Relaxed structures from a DFT study of Zn on Ga's site at the As core of the perfect 60° dislocation in GaAs (F-43m)

They can include metastable forms and reference structures, such as a clean host or a free molecule. Learned potentials proposed many of the starting structures, and made any amorphous part.

The defect in the dipole's cell (As288Ga287Zn, charge -1), relaxed in r2SCAN:
576
Lattice="18.9511 -19.7375 -0.8986 22.6495 19.7375 0.508 0 0 16.0337" pbc="T T T"
As 24.825 -0.434 -0.232
As 23.018 -3.711 0.009
Ga 18.328 -2.881 -0.006
Ga 25.321 -2.871 0.011
Ga 23.184 -6.174 0.137
As 16.093 -3.752 0.083
As 20.652 -16.864 0.205
Ga 23.036 -16.032 0.201
As 23.197 -13.563 0.231
Ga 25.563 -12.771 0.246
As 25.613 -10.277 0.226
Ga 20.933 -9.455 0.218
As 20.878 -6.995 0.159
As 27.961 -6.918 0.202
Ga 16.27 -6.185 0.218
As 30.339 -3.433 0.185
Ga 16.129 -16.036 0.264
As 16.281 -13.583 0.323
Ga 18.587 -12.743 0.261
As 18.629 -10.288 0.263
Ga 27.958 -9.439 0.266
Ga 30.302 -5.991 0.268
Ga 14.074 -9.477 0.382
As 14.016 -7.058 0.387
Ga 11.643 -2.979 0.421
As 11.139 -0.627 0.355
As 11.79 -10.288 0.508
Ga 32.878 -2.738 0.49
Ga 9.477 -6.37 0.616
As 7.163 -7.053 0.721
As 9.482 -3.994 0.741
As 40.43 -0.439 0.659
As 33.504 -0.316 0.733
Ga 35.916 0.446 0.69
As 36.465 2.868 0.834
Ga 5.171 -2.856 0.875
Ga 1.204 0.438 1.042
Ga 32.141 3.971 1.004
Ga 34.449 7.045 0.957
As 5.715 -0.445 1.071
Ga 8.161 0.329 1.06
As 8.836 2.747 1.132
As 29.905 3.111 1.139
As 32.135 6.359 1.056
Ga 11.375 3.466 1.238
As 11.316 6.016 1.249
Ga 27.562 7.074 1.236
Ga 29.815 10.28 1.16
As 25.314 6.186 1.348
Ga 13.653 6.925 1.317
As 13.66 9.449 1.27
As 27.523 9.493 1.253
Ga 16.003 10.272 1.343
Ga 22.972 10.278 1.347
As 16.066 12.762 1.35
Ga 25.332 13.586 1.337
As 16.237 2.817 1.444
Ga 25.442 3.741 1.407
As 18.401 6.144 1.399
Ga 20.705 6.976 1.397
As 20.668 9.439 1.371
As 23.028 12.734 1.377
Ga 18.426 13.557 1.393
As 25.504 16.036 1.417
As 14.437 -0.579 1.513
As 23.209 2.858 1.498
Ga 18.535 3.673 1.481
As 18.623 16.021 1.454
Ga 20.999 16.862 1.462
As 21.365 -0.444 1.746
Ga 16.645 0.357 1.668
Ga 23.618 0.418 1.728
As 28.276 -0.357 1.769
As 19.52 -3.72 2.02
Ga 21.793 -2.885 1.983
As 26.607 -3.656 2.059
Ga 14.942 -2.914 2.087
Ga 28.95 -2.77 2.117
Ga 30.27 0.905 2.062
Ga 19.545 -16.026 2.217
Ga 22.048 -12.738 2.236
As 22.099 -10.272 2.224
Ga 24.429 -9.456 2.22
As 17.424 -7.015 2.222
As 24.393 -6.979 2.157
Ga 19.701 -6.172 2.155
Ga 26.719 -6.137 2.182
As 17.206 -16.885 2.255
As 19.717 -13.568 2.258
Ga 15.187 -12.729 2.341
As 29.121 -10.313 2.291
Ga 17.489 -9.459 2.271
As 31.478 -6.885 2.303
As 15.204 -10.296 2.371
Ga 12.873 -6.257 2.407
Ga 33.855 -6.121 2.449
As 12.756 -3.85 2.393
Ga 10.643 -9.52 2.535
As 34.016 -3.636 2.501
As 10.617 -7.125 2.594
Ga 36.453 -2.862 2.565
Ga 6.079 -6.206 2.75
As 36.972 -0.432 2.682
Ga 39.356 0.42 2.673
Ga 8.473 -3.095 2.78
Ga 32.573 0.732 2.782
As 6.166 -3.776 2.851
Ga 35.467 3.79 2.858
As 35.544 6.211 2.939
As 2.271 -0.419 3.043
As 33.175 3.087 2.976
As 9.073 -0.729 3.081
Ga 4.652 0.429 3.068
As 5.212 2.858 3.102
Ga 7.665 3.614 3.129
Ga 30.998 7.116 3.084
As 30.968 9.516 3.142
Ga 28.761 3.904 3.161
As 7.767 6.109 3.158
As 28.72 6.311 3.223
Ga 10.145 6.894 3.23
As 12.669 2.689 3.289
As 14.878 6.115 3.345
As 24.114 9.454 3.343
Ga 12.49 10.32 3.253
Ga 26.395 10.305 3.274
As 26.429 12.74 3.324
Ga 13.172 0.205 3.4
As 26.598 2.913 3.417
Ga 14.983 3.622 3.407
As 21.881 6.157 3.406
Ga 17.202 6.959 3.389
Ga 24.159 7.005 3.356
As 17.179 9.44 3.356
Ga 19.507 10.26 3.375
As 19.572 12.727 3.394
Ga 21.901 13.562 3.39
Ga 24.434 16.886 3.436
As 19.761 2.852 3.511
Ga 22.033 3.699 3.485
As 22.097 16.02 3.457
As 17.905 -0.453 3.715
Ga 20.158 0.404 3.71
Ga 27.043 0.498 3.72
As 24.825 -0.434 3.775
As 23.019 -3.711 4.017
Ga 18.338 -2.883 4.006
Ga 25.322 -2.871 4.019
Ga 23.184 -6.174 4.146
As 16.106 -3.765 4.098
As 20.652 -16.864 4.214
Ga 23.035 -16.031 4.209
As 23.197 -13.563 4.24
As 25.612 -10.277 4.235
Ga 20.933 -9.455 4.226
As 20.878 -6.995 4.167
As 27.961 -6.919 4.211
Ga 16.274 -6.199 4.23
As 30.339 -3.433 4.193
Ga 16.129 -16.037 4.272
As 16.281 -13.583 4.331
Ga 25.562 -12.771 4.255
Ga 18.587 -12.743 4.269
As 18.629 -10.288 4.27
Ga 27.957 -9.439 4.276
Ga 30.302 -5.991 4.276
Ga 14.074 -9.478 4.391
As 14.015 -7.059 4.394
Ga 11.655 -3.02 4.419
As 11.156 -0.643 4.391
As 11.79 -10.29 4.516
Ga 32.877 -2.738 4.498
Ga 9.48 -6.367 4.624
As 7.166 -7.05 4.73
As 9.476 -3.986 4.748
As 40.427 -0.439 4.668
As 33.504 -0.317 4.742
Ga 35.916 0.446 4.698
As 36.465 2.868 4.842
Ga 5.176 -2.858 4.879
Ga 32.141 3.971 5.012
Ga 34.449 7.044 4.965
As 5.715 -0.444 5.074
Ga 8.151 0.319 5.061
Ga 1.2 0.438 5.052
As 8.831 2.737 5.141
As 29.905 3.111 5.148
As 32.135 6.359 5.065
Ga 27.563 7.075 5.245
Ga 29.817 10.282 5.168
Ga 11.371 3.436 5.259
As 11.319 5.996 5.251
Ga 13.654 6.916 5.326
As 13.659 9.442 5.278
As 27.525 9.494 5.262
Ga 25.334 13.587 5.345
Ga 25.443 3.742 5.415
As 18.404 6.147 5.409
As 25.314 6.187 5.356
Ga 20.708 6.978 5.406
As 20.669 9.441 5.379
Ga 16.002 10.268 5.351
Ga 22.973 10.279 5.355
As 23.029 12.735 5.385
As 16.065 12.758 5.358
Ga 18.425 13.555 5.401
As 25.506 16.038 5.424
As 16.252 2.826 5.46
As 23.21 2.858 5.505
Ga 18.551 3.678 5.491
As 18.622 16.019 5.463
Ga 20.997 16.862 5.471
As 14.45 -0.553 5.555
Ga 16.678 0.374 5.671
Ga 23.621 0.419 5.737
As 21.369 -0.445 5.755
As 28.278 -0.357 5.776
As 19.525 -3.722 6.031
Ga 21.798 -2.885 5.992
As 26.607 -3.656 6.067
Ga 14.94 -2.933 6.082
Ga 28.951 -2.77 6.125
Ga 30.271 0.905 6.07
Ga 19.544 -16.027 6.226
Ga 22.047 -12.738 6.244
As 22.099 -10.272 6.232
Ga 24.429 -9.456 6.228
As 17.427 -7.02 6.234
As 24.394 -6.979 6.165
Ga 19.704 -6.175 6.164
Ga 26.719 -6.136 6.19
As 17.205 -16.885 6.263
As 19.716 -13.568 6.266
As 29.122 -10.322 6.297
Ga 17.49 -9.463 6.281
As 31.478 -6.887 6.311
Ga 15.187 -12.729 6.35
As 15.204 -10.296 6.38
Ga 12.877 -6.264 6.418
As 12.754 -3.854 6.408
Ga 10.644 -9.519 6.543
Ga 33.855 -6.123 6.457
As 34.015 -3.637 6.509
As 10.618 -7.123 6.602
Ga 36.452 -2.863 6.573
As 36.971 -0.433 6.691
Ga 39.355 0.419 6.681
Ga 6.078 -6.207 6.758
Ga 8.468 -3.097 6.795
Ga 32.573 0.732 6.79
As 6.163 -3.778 6.859
Ga 35.467 3.79 6.867
As 35.544 6.211 6.948
As 2.273 -0.419 7.049
As 33.175 3.087 6.985
As 9.054 -0.73 7.095
Ga 4.656 0.431 7.076
As 5.213 2.859 7.11
Ga 7.666 3.612 7.141
Ga 30.999 7.117 7.092
Ga 28.761 3.905 7.17
As 7.767 6.107 7.165
As 28.72 6.312 7.231
Ga 10.148 6.881 7.237
As 30.968 9.517 7.15
As 12.672 2.696 7.312
Ga 12.49 10.316 7.261
Ga 26.395 10.305 7.282
As 26.429 12.74 7.332
Ga 13.158 0.223 7.439
As 26.599 2.914 7.425
Ga 14.991 3.625 7.425
As 14.879 6.116 7.356
As 21.882 6.157 7.415
Ga 17.205 6.96 7.4
Ga 24.16 7.005 7.365
As 17.18 9.44 7.364
As 24.114 9.454 7.351
Ga 19.508 10.26 7.384
As 19.572 12.727 7.402
Ga 21.902 13.562 7.398
Ga 24.436 16.887 7.444
As 19.766 2.853 7.523
Ga 22.037 3.7 7.495
As 22.099 16.02 7.464
As 17.904 -0.452 7.725
Ga 20.161 0.405 7.717
Ga 27.046 0.498 7.728
As 24.829 -0.434 7.783
As 23.022 -3.712 8.026
Ga 18.34 -2.885 8.013
Ga 25.324 -2.871 8.028
As 16.105 -3.76 8.105
As 20.652 -16.864 8.222
Ga 23.035 -16.031 8.219
As 23.197 -13.563 8.248
As 25.612 -10.278 8.242
Ga 20.934 -9.457 8.235
As 20.881 -6.997 8.176
As 27.961 -6.919 8.217
Ga 16.274 -6.197 8.238
Ga 23.186 -6.175 8.154
As 30.339 -3.433 8.201
Ga 16.129 -16.037 8.281
As 16.281 -13.583 8.339
Ga 25.562 -12.771 8.264
Ga 18.588 -12.745 8.278
As 18.631 -10.291 8.279
Ga 27.957 -9.439 8.28
Ga 30.302 -5.991 8.284
Ga 14.075 -9.479 8.4
As 14.016 -7.058 8.406
Ga 11.651 -3.021 8.435
As 11.141 -0.647 8.399
As 11.79 -10.288 8.525
Ga 32.877 -2.738 8.507
Ga 9.48 -6.369 8.635
As 7.166 -7.05 8.739
As 40.428 -0.439 8.676
Ga 35.916 0.445 8.706
As 9.474 -3.988 8.76
As 33.504 -0.317 8.75
Ga 5.175 -2.859 8.89
As 36.465 2.867 8.85
Ga 32.141 3.971 9.021
Ga 34.449 7.045 8.974
As 5.712 -0.443 9.084
Ga 8.143 0.322 9.08
Ga 1.203 0.438 9.059
As 32.135 6.359 9.073
As 8.831 2.737 9.152
As 29.905 3.112 9.156
Ga 29.817 10.281 9.177
Ga 11.375 3.434 9.29
As 11.32 5.995 9.264
Ga 13.654 6.917 9.339
Ga 27.563 7.075 9.253
As 13.659 9.443 9.286
As 27.525 9.495 9.27
Ga 25.444 3.742 9.424
As 18.405 6.148 9.419
As 25.315 6.187 9.365
Ga 20.709 6.979 9.415
As 20.67 9.441 9.388
Ga 16.002 10.269 9.36
Ga 22.974 10.279 9.363
As 23.029 12.736 9.393
As 16.065 12.759 9.366
Ga 18.425 13.555 9.409
Ga 25.334 13.587 9.353
As 25.506 16.038 9.433
As 16.253 2.827 9.476
As 23.211 2.859 9.516
Ga 18.552 3.679 9.503
As 18.622 16.02 9.471
Ga 20.998 16.862 9.478
As 14.448 -0.548 9.561
Ga 16.678 0.375 9.682
Ga 23.624 0.42 9.743
As 21.373 -0.444 9.76
As 28.277 -0.357 9.786
As 19.526 -3.722 10.038
Ga 21.799 -2.885 9.999
As 26.608 -3.656 10.076
Ga 14.939 -2.932 10.092
Ga 28.951 -2.77 10.134
Ga 30.271 0.906 10.08
Ga 19.545 -16.027 10.235
As 22.099 -10.273 10.242
Ga 24.43 -9.456 10.237
As 17.428 -7.021 10.239
As 24.394 -6.979 10.174
Ga 19.705 -6.175 10.171
Ga 26.719 -6.137 10.198
As 17.206 -16.885 10.271
As 19.717 -13.569 10.275
Ga 22.048 -12.739 10.253
As 29.121 -10.313 10.302
Ga 17.491 -9.464 10.288
As 31.478 -6.884 10.319
Ga 15.187 -12.73 10.358
As 15.205 -10.297 10.388
Ga 12.876 -6.259 10.429
As 12.751 -3.847 10.424
Ga 33.855 -6.121 10.465
As 34.016 -3.636 10.517
Ga 10.644 -9.518 10.553
As 10.618 -7.121 10.613
Ga 36.453 -2.863 10.582
As 36.972 -0.432 10.699
Ga 39.356 0.419 10.69
Ga 6.078 -6.207 10.768
Ga 8.468 -3.092 10.808
Ga 32.573 0.732 10.798
As 6.163 -3.777 10.869
Ga 35.467 3.79 10.875
As 33.175 3.087 10.993
As 35.545 6.211 10.956
As 9.062 -0.729 11.102
As 2.273 -0.419 11.057
Ga 4.656 0.431 11.09
As 5.213 2.859 11.119
Ga 30.999 7.117 11.101
Ga 7.667 3.611 11.155
Ga 28.762 3.905 11.178
As 7.767 6.108 11.173
As 28.72 6.312 11.24
Ga 10.145 6.895 11.242
As 30.969 9.518 11.159
As 12.673 2.686 11.335
Ga 12.49 10.32 11.268
Ga 26.396 10.306 11.291
As 26.429 12.74 11.341
As 26.599 2.914 11.434
Ga 14.985 3.626 11.439
As 14.879 6.118 11.366
As 21.883 6.158 11.424
Ga 17.204 6.962 11.409
Ga 24.16 7.006 11.373
As 17.18 9.442 11.373
As 24.114 9.455 11.36
Ga 19.508 10.261 11.392
As 19.573 12.728 11.41
Ga 21.902 13.562 11.407
Ga 13.196 0.203 11.488
As 19.764 2.855 11.534
Ga 22.035 3.701 11.504
As 22.098 16.02 11.472
Ga 24.435 16.887 11.452
As 17.913 -0.45 11.73
Ga 20.165 0.407 11.721
Ga 27.044 0.498 11.737
As 24.826 -0.434 11.793
As 23.019 -3.711 12.035
Ga 18.338 -2.883 12.019
Ga 25.323 -2.871 12.036
As 16.107 -3.764 12.11
As 20.652 -16.864 12.23
Ga 23.036 -16.032 12.228
Ga 20.934 -9.456 12.243
As 20.879 -6.995 12.185
As 27.961 -6.918 12.227
Ga 16.276 -6.197 12.242
Ga 23.185 -6.174 12.163
As 30.339 -3.433 12.21
Ga 16.129 -16.037 12.289
As 16.282 -13.583 12.348
As 23.198 -13.563 12.257
Ga 25.563 -12.77 12.272
Ga 18.587 -12.744 12.287
As 18.63 -10.289 12.288
As 25.613 -10.277 12.251
Ga 27.958 -9.439 12.29
Ga 30.302 -5.991 12.292
Ga 14.075 -9.478 12.408
As 14.018 -7.058 12.413
As 11.146 -0.638 12.419
As 11.79 -10.289 12.533
Ga 11.649 -3.012 12.459
Ga 32.878 -2.737 12.515
Ga 9.479 -6.365 12.645
As 7.165 -7.05 12.748
As 40.429 -0.439 12.685
Ga 35.916 0.446 12.715
As 9.472 -3.985 12.772
As 33.504 -0.316 12.758
Ga 5.175 -2.856 12.899
As 36.465 2.868 12.859
Ga 32.141 3.971 13.029
Ga 34.449 7.045 12.982
As 5.719 -0.444 13.091
Ga 8.159 0.32 13.096
Ga 1.204 0.438 13.068
As 32.135 6.359 13.082
As 8.839 2.741 13.159
As 29.905 3.111 13.165
Ga 29.817 10.281 13.186
Ga 11.382 3.47 13.306
As 11.316 6.018 13.262
Ga 13.653 6.926 13.346
Ga 27.562 7.075 13.262
As 13.66 9.45 13.293
As 27.524 9.494 13.279
Ga 25.443 3.742 13.433
As 18.404 6.15 13.427
As 25.314 6.187 13.374
Ga 20.708 6.979 13.423
As 20.67 9.442 13.396
Ga 16.003 10.272 13.368
Ga 22.973 10.279 13.372
As 23.029 12.736 13.401
As 16.066 12.762 13.374
Ga 18.426 13.557 13.418
Ga 25.334 13.587 13.362
As 25.506 16.038 13.441
As 16.245 2.828 13.486
As 23.21 2.858 13.524
Ga 18.541 3.68 13.511
As 18.623 16.021 13.479
Ga 20.998 16.862 13.487
As 14.452 -0.537 13.592
Ga 16.664 0.369 13.676
As 21.365 -0.443 13.772
As 28.276 -0.357 13.794
Ga 23.618 0.419 13.754
As 19.521 -3.719 14.048
Ga 21.794 -2.884 14.008
As 26.607 -3.656 14.085
Ga 14.934 -2.905 14.083
Ga 28.95 -2.77 14.143
Ga 30.271 0.905 14.088
Ga 19.545 -16.026 14.243
As 22.099 -10.272 14.25
Ga 24.429 -9.456 14.245
As 24.393 -6.979 14.183
Ga 19.701 -6.172 14.18
Ga 26.719 -6.137 14.207
As 17.206 -16.885 14.28
As 19.717 -13.568 14.283
Ga 22.048 -12.738 14.261
As 29.121 -10.314 14.314
Ga 17.49 -9.46 14.297
As 17.425 -7.017 14.25
As 31.478 -6.884 14.328
Ga 15.187 -12.729 14.367
As 15.204 -10.296 14.397
Ga 12.877 -6.253 14.435
As 12.759 -3.846 14.436
Ga 33.856 -6.121 14.474
As 34.016 -3.635 14.526
Ga 10.644 -9.518 14.56
As 10.621 -7.122 14.619
Ga 36.453 -2.862 14.59
As 36.972 -0.432 14.707
Ga 39.357 0.419 14.698
Ga 6.074 -6.21 14.776
Ga 8.457 -3.1 14.822
Ga 32.573 0.732 14.807
As 6.154 -3.782 14.879
Ga 35.467 3.79 14.883
As 33.175 3.087 15.001
As 35.545 6.211 14.965
As 9.048 -0.741 15.119
As 2.275 -0.419 15.066
Ga 4.66 0.428 15.097
As 5.214 2.857 15.127
Ga 30.999 7.117 15.109
Ga 7.666 3.612 15.155
Ga 28.761 3.905 15.187
As 7.768 6.109 15.181
As 28.72 6.311 15.248
As 30.969 9.517 15.167
As 12.643 2.7 15.319
Ga 10.147 6.893 15.253
Ga 12.491 10.321 15.278
Ga 26.393 10.303 15.299
As 26.425 12.737 15.349
Zn 13.12 0.252 15.405
As 26.598 2.914 15.443
Ga 14.945 3.628 15.435
As 14.88 6.125 15.372
As 21.881 6.156 15.432
Ga 17.202 6.966 15.416
Ga 24.158 7.004 15.382
As 17.182 9.446 15.381
As 24.112 9.453 15.368
Ga 19.509 10.263 15.401
As 19.574 12.729 15.419
Ga 21.903 13.563 15.415
As 19.761 2.852 15.539
Ga 22.032 3.699 15.512
As 22.099 16.021 15.481
Ga 24.436 16.887 15.461
As 17.894 -0.45 15.741
Ga 20.149 0.403 15.734
Ga 27.043 0.498 15.745
